At the r2SCAN level, Ca8P5Se (I-4) shows a volume-normalised absorption cross-section of a small spherical particle in water over 400–700 nm of 2.7 μm²/μm³ and a volume-normalised absorption cross-section of a small spherical particle in water over 700–1350 nm of 5.2 μm²/μm³.